DFT results

| crystal | symmetry | functional | result |
|---|---|---|---|
| monoclinic Cl3 La3 O7 Si2 | P21 | r²SCAN | oxygen 2p occupation number per atom 5.0; mean energy of the filled oxygen 2p states measured from the valence band edge -2.20 eV; chlorine 3p occupation number per atom 5.4; mean energy of the filled chlorine 3p states measured from the valence band edge -1.32 eV |
| Ca2CoSi | Fmm2 | r2SCAN+rVV10 | cobalt 3d occupation number per atom 8.1; centroid of the occupied Co 3d PDOS (EF = 0) -1.59 eV; silicon 3p occupation number per atom 3.6; centroid of the occupied Si 3p PDOS (EF = 0) -2.74 eV |
| tetragonal Ag2 Hf1 Pd5 | I4/mmm | r²SCAN | hafnium 5d occupation number per atom 2.7; centroid of the occupied Hf 5d PDOS (EF = 0) -3.46 eV; palladium 4d occupation number per atom 9.3; centroid of the occupied Pd 4d PDOS (EF = 0) -3.02 eV; silver 4d occupation number per atom 9.8; centroid of the occupied Ag 4d PDOS (EF = 0) -4.64 eV |
| monoclinic Hg3(SO4)2(OH)2·H2O | C2/c | r2SCAN+rVV10 | oxygen 2p occupation number per atom 5.0; mean energy of the filled oxygen 2p states measured from the valence band edge -3.36 eV |
| Li5VO(PO4)2 | Ibam | r2SCAN+U | vanadium 3d occupation number per atom 3.2; mean energy of the filled vanadium 3d states measured from the valence band edge -2.47 eV; phosphorus 3p occupation number per atom 1.1; mean energy of the filled phosphorus 3p states measured from the valence band edge -6.93 eV; oxygen 2p occupation number per atom 5.1; mean energy of the filled oxygen 2p states measured from the valence band edge -4.50 eV |
| EuYAuTe3 | Cmcm | r2SCAN+rVV10 | europium 5d occupation number per atom 1.4; europium 4f occupation number per atom 7.0; mean energy of the filled europium 4f states measured from the valence band edge -0.17 eV; yttrium 4d occupation number per atom 1.9; gold 5d occupation number per atom 9.7; mean energy of the filled gold 5d states measured from the valence band edge -4.98 eV |
| orthorhombic Co4 In9 Ti11 | Cmmm | r²SCAN | indium 5p occupation number per atom 2.5; centroid of the occupied In 5p PDOS (EF = 0) -3.19 eV |
| monoclinic Fr2 S4 Sn1 | C2/m | r2SCAN+rVV10 | tin 5s occupation number per atom 1.2; mean energy of the filled tin 5s states measured from the valence band edge -8.25 eV; tin 5p occupation number per atom 2.0; sulfur 3p occupation number per atom 4.7; mean energy of the filled sulfur 3p states measured from the valence band edge -2.04 eV |
| orthorhombic In1 Ni1 Pa1 S3 | Cmcm | r²SCAN | nickel 3d occupation number per atom 8.8; mean energy of the filled nickel 3d states measured from the valence band edge -1.34 eV; indium 5s occupation number per atom 1.9; mean energy of the filled indium 5s states measured from the valence band edge -3.46 eV; indium 5p occupation number per atom 0.9; protactinium 6d occupation number per atom 2.9 |
| C13H13AgN4O3S | P-1 | r2SCAN+rVV10 | silver 4d occupation number per atom 9.8; mean energy of the filled silver 4d states measured from the valence band edge -2.02 eV; carbon 2p occupation number per atom 2.7; mean energy of the filled carbon 2p states measured from the valence band edge -5.57 eV; oxygen 2p occupation number per atom 4.9; mean energy of the filled oxygen 2p states measured from the valence band edge -3.15 eV |
| hexagonal Cs2 Mo3 O12 Se1 | P63 | r²SCAN | cesium 5p occupation number per atom 6.0; mean energy of the filled cesium 5p states measured from the valence band edge -5.99 eV; molybdenum 4d occupation number per atom 3.4; mean energy of the filled molybdenum 4d states measured from the valence band edge -4.06 eV; selenium 4p occupation number per atom 2.1; mean energy of the filled selenium 4p states measured from the valence band edge -4.16 eV |
| triclinic C30H34 | P-1 | r2SCAN+rVV10 | carbon 2p occupation number per atom 3.1; mean energy of the filled carbon 2p states measured from the valence band edge -5.49 eV; hydrogen 1s occupation number per atom 0.7; mean energy of the filled hydrogen 1s states measured from the valence band edge -5.47 eV |
| tetragonal Pt6 Sb1 V1 | P4/mmm | r²SCAN | antimony 5p occupation number per atom 3.1; centroid of the occupied Sb 5p PDOS (EF = 0) -5.88 eV |
| Ba6Sn2OS | Fm-3m | r2SCAN+rVV10 | barium 5p occupation number per atom 5.9; centroid of the occupied Ba 5p PDOS (EF = 0) -14.46 eV; tin 5s occupation number per atom 1.7; centroid of the occupied Sn 5s PDOS (EF = 0) -6.40 eV; tin 5p occupation number per atom 4.2; centroid of the occupied Sn 5p PDOS (EF = 0) -1.09 eV |
| tetragonal B4 Ru4 Th1 | I41/acd | r²SCAN | thorium 6d occupation number per atom 2.5; centroid of the occupied Th 6d PDOS (EF = 0) -3.32 eV; thorium 5f occupation number per atom 0.7; centroid of the occupied Th 5f PDOS (EF = 0) -2.05 eV; ruthenium 4d occupation number per atom 7.1; centroid of the occupied Ru 4d PDOS (EF = 0) -2.85 eV |
| monoclinic As1 Ba1 Rb1 S4 | P21/m | r2SCAN+rVV10 | rubidium 4p occupation number per atom 6.0; mean energy of the filled rubidium 4p states measured from the valence band edge -9.97 eV; barium 5p occupation number per atom 6.0; mean energy of the filled barium 5p states measured from the valence band edge -11.76 eV; arsenic 4s occupation number per atom 1.4; mean energy of the filled arsenic 4s states measured from the valence band edge -12.82 eV |
| orthorhombic Ge2 Mg2 Ni1 Rh1 | Ibam | r²SCAN | germanium 4p occupation number per atom 3.5; centroid of the occupied Ge 4p PDOS (EF = 0) -3.49 eV |
| Sn4SbSe7 | Cm | r2SCAN+rVV10 | tin 5s occupation number per atom 1.7; centroid of the occupied Sn 5s PDOS (EF = 0) -6.59 eV; tin 5p occupation number per atom 1.9; antimony 5s occupation number per atom 1.9; centroid of the occupied Sb 5s PDOS (EF = 0) -8.95 eV; antimony 5p occupation number per atom 2.5 |
| Fe3Pd12Al | P4/mmm | r²SCAN | iron 3d occupation number per atom 6.3; centroid of the occupied Fe 3d PDOS (EF = 0) -4.07 eV; palladium 4d occupation number per atom 9.3; centroid of the occupied Pd 4d PDOS (EF = 0) -2.94 eV; aluminum 3p occupation number per atom 2.0; centroid of the occupied Al 3p PDOS (EF = 0) -3.94 eV |
| orthorhombic Bi1 La7 S5 | Cmcm | r2SCAN+rVV10 | lanthanum 5d occupation number per atom 2.1; centroid of the occupied La 5d PDOS (EF = 0) -2.74 eV; lanthanum 4f occupation number per atom 0.2; centroid of the occupied La 4f PDOS (EF = 0) -2.27 eV; bismuth 6s occupation number per atom 1.6; centroid of the occupied Bi 6s PDOS (EF = 0) -10.92 eV |
| orthorhombic O8 Pu1 U1 Y2 | Pmmm | r2SCAN+U | plutonium 6d occupation number per atom 1.3; mean energy of the filled plutonium 6d states measured from the valence band edge -3.56 eV; plutonium 5f occupation number per atom 4.7; mean energy of the filled plutonium 5f states measured from the valence band edge -1.25 eV; oxygen 2p occupation number per atom 4.7; mean energy of the filled oxygen 2p states measured from the valence band edge -2.72 eV |
| TiNiSi-type TiPtGe | - | r²SCAN | titanium 3d occupation number per atom 2.9; centroid of the occupied Ti 3d PDOS (EF = 0) -1.95 eV; platinum 5d occupation number per atom 9.0; centroid of the occupied Pt 5d PDOS (EF = 0) -4.30 eV; germanium 4s occupation number per atom 1.4; centroid of the occupied Ge 4s PDOS (EF = 0) -9.91 eV |
| cubic Pb1 Sn3 Te4 | Pm-3m | r2SCAN+rVV10 | lead 6s occupation number per atom 1.9; mean energy of the filled lead 6s states measured from the valence band edge -8.40 eV; lead 6p occupation number per atom 1.8; tin 5s occupation number per atom 1.9; mean energy of the filled tin 5s states measured from the valence band edge -6.72 eV; tin 5p occupation number per atom 1.9 |
| LaMgNi10 | Pmmm | r²SCAN | lanthanum 5d occupation number per atom 2.6; centroid of the occupied La 5d PDOS (EF = 0) -2.90 eV; lanthanum 4f occupation number per atom 0.3; centroid of the occupied La 4f PDOS (EF = 0) -1.83 eV; nickel 3d occupation number per atom 8.8; centroid of the occupied Ni 3d PDOS (EF = 0) -1.94 eV |